First-principles data

Pb5MgSe6 (R32, #155) / DFT-HSE06 / theoretical VBM–CBM gap: 1.38 eV
ordered Rb0.25Li0.75GaH (Pm, #6) / AK13 / theoretical VBM–CBM gap: 0.63 eV